Computed values

| Formula | Space group | Case | Functional | Remark | Result |
|---|---|---|---|---|---|
| Ni5Al | Pmmn | - | PBEsol | - | density of states within about 0.4 eV of the Fermi level 1.322 states/eV per atom; spin polarisation near the Fermi level -24.99 %; shear modulus (Hill average) 92.68 GPa; Young's modulus (Hill average) 242.8 GPa; largest spin moment on one atom 0.266 μB; Poisson's ratio (Hill average) 0.310 |
| (110) Fe$_{3}$Hf$_{4}$Mn surface | P4/mmm, no. 123 | 6.6 Å thin film | PBEsol | - | density of states within about 0.2 eV of the Fermi level 1.081 states/eV per atom; spin polarisation near the Fermi level -42.03 %; largest spin moment on one atom 2.569 μB |
| (100) Ge$_{2}$Si$_{2}$Ti$_{5}$W surface | Cmmm, no. 65 | 5.3 Å thin film | HSE06 | - | work function 3.89 eV |
| (100) GaIn$_{5}$Sb$_{6}$ surface | C2, no. 5 | 6.8 Å thin film | PBEsol | - | electron affinity 4.38 eV |
| MgHfN2 | I41/amd | Ca substituting for Mg, 10% Ca | r2SCANh | - | calculated widest gap near the Fermi level 1.756 eV; calculated gap between filled and empty levels 1.756 eV |
| (110) FeHf$_{4}$Si surface | P4/mcc, no. 124 | 9.0 Å thin film | mBEEF | - | density of states within about 0.2 eV of the Fermi level 0.941 states/eV per atom |
| Cs$_{3}$H$_{5}$Pt | P4/mbm, no. 127 | Au dopant on a Pt site ($\mathrm{Au_{Pt}}$), 1 of 4 replaced | SevenNet-0+D3(BJ) (machine-learned potential) | - | substitution energy 1.35 eV |
| (001) Ga$_{3}$Mg$_{4}$Pt$_{2}$ surface | C2/m, no. 12 | 10.9 Å thin film | r²SCAN | - | mean distance to the nearest neighbour 2.614 Å; distance between the film's outermost nuclei 9.424 Å; shortest distance between two atoms 2.550 Å |
| HfZr4NbN6 | P3m1 | neutral Zr vacancy (site 2 of 4), 36-atom cell, from the pure elements | rMS-RPBEl | doubtful: it includes the strain energy of another functional's geometry | defect formation energy 2.60 eV |
| (110) FeSc$_{5}$ surface | C2/m, no. 12 | 12.2 Å thin film | HSE06 | - | calculated band gap 0.00 eV |
| AlNi$_{2}$Ta | - | slab cut parallel to the (110) plane, ~13 Å thick | PBEsol | - | work function 4.49 eV |
| (100) Ir$_{8}$Rh surface | I4/mmm, no. 139 | 4.1 Å thin film | PBEsol | - | density of states within about 0.2 eV of the Fermi level 1.874 states/eV per atom |
| Ti2Mo | I4/mmm | Zr substituting for Ti, 1 in 18 | r2SCAN+SOC | - | density of states within about 0.4 eV of the Fermi level 1.347 states/eV per atom |
| Co$_{8}$Cr | I4/mmm, no. 139 | - | PBEsol | doubtful | energy of formation 0.03 eV per atom |
| Rh$_{9}$Sc$_{2}$Ta | P4/mmm, no. 123 | neutral Ta monovacancy ($\mathrm{V_{Ta}}$), 48-atom cell, chemical potentials of the pure elements | PBEsol | - | defect formation energy 4.96 eV |
| (11$\bar{2}$0) Al$_{2}$Ga$_{2}$NP$_{3}$ surface | P3m1, no. 156 | 9.2 Å thin film | HSE12 | - | calculated band gap 2.62 eV |
| GaHfSiZr$_{3}$ | C2, no. 5 | - | PBEsol | - | energy of formation -0.66 eV per atom |
| F$_{3}$Ge$_{3}$O$_{4}$P | P1, no. 1 | neutral O monovacancy ($\mathrm{V_{O}}$) (site 2 of 4), 33-atom cell, chemical potentials of the pure elements | WC | doubtful: it includes the strain energy of another functional's geometry | defect formation energy 3.77 eV |
| GaMgSc | P6$_{3}$/mmc, no. 194 | neutral Ga-on-Sc antisite ($\mathrm{Ga_{Sc}}$), supercell size: 36 atoms | r2SCAN+D3(BJ)-ATM | - | density of states within about 0.4 eV of the Fermi level 0.356 states/eV per atom |
| YScPd4Sn2 | R-3m | (11-20) surface, 4.6 Å film | HSE06 | - | calculated band gap 0.00 eV |
| Y4RuCu3 | P4/mmm | - | PBEsol | - | bulk modulus 86 GPa |
| Al$_{9}$Co$_{2}$Sr | P6/mmm, no. 191 | Ni dopant on a Co site ($\mathrm{Ni_{Co}}$), 1 of 4 replaced | WC | - | density of states within about 0.4 eV of the Fermi level 0.236 states/eV per atom |
| PbSnS3 | Pnma | (010) surface, 7.8 Å film | PET-OMat-S (machine-learned potential) | - | surface energy 0.19 J/m² |
| MgCdZn2O4 | P-42m | neutral Zn vacancy, 32-atom cell | DD-r2SCANH | - | calculated widest gap near the Fermi level 1.642 eV; net spin moment of the cell 2 μB; largest spin moment on one atom 0.403 μB |
| Al$_{3}$In$_{3}$P$_{2}$Sb$_{4}$ | P1, no. 1 | neutral Sb monovacancy ($\mathrm{V_{Sb}}$) (site 3 of 4), 24-atom cell, chemical potentials of the pure elements | PET-MAD-S 1.6+D3(BJ) (machine-learned potential) | - | defect formation energy 2.29 eV |
| Al$_{2}$In$_{4}$P$_{5}$Sb | P1, no. 1 | Si dopant on a P site ($\mathrm{Si_{P}}$) (site 5 of 5), 1 of 10 replaced | r²SCAN | - | lattice constant a 4.162 Å; lattice constant b 7.136 Å; lattice constant c 11.07 Å; mean distance from the doped site to its 4 nearest neighbours 2.548 Å; change in volume per atom 0.559 % |
| CoGa$_{2}$Hf$_{6}$ | P$\bar{6}$2m, no. 189 | Mo dopant on a Hf site ($\mathrm{Mo_{Hf}}$) (13-fold site), dopant: Mo, 5.56% | PBEsol | - | density of states within about 0.4 eV of the Fermi level 0.923 states/eV per atom |
| Al$_{4}$Cr$_{3}$ | I4/mmm, no. 139 | - | PBEsol+DMFT | - | largest lasting moment of a d shell in the paramagnet 1.848 μB; largest instantaneous moment of a d shell 2.588 μB |
| (110) MnRh$_{3}$Ti$_{4}$ surface | P4/mmm, no. 123 | 10.5 Å thin film | r2SCAN+rVV10 | - | calculated band gap 0.00 eV |
| orthorhombic MgGeN2 | Pna21 | Zn substituting for Ge, 1 in 8 | r²SCAN | - | lattice constant a 5.554 Å; lattice constant b 6.612 Å; lattice constant c 5.166 Å; mean distance from the doped site to its 4 nearest neighbours 1.982 Å; change in volume per atom 1.037 % |
| B$_{2}$Nb | P$\bar{3}$m1, no. 164 | vanadium dopant on a Nb site, 1 of 18 replaced | LDA | doubtful: it includes the strain energy of another functional's geometry | substitution energy 0.19 eV |
| Mg$_{12}$S$_{10}$SeTe | C2, no. 5 | - | TPSS | - | mean electron mass 0.28 electron masses |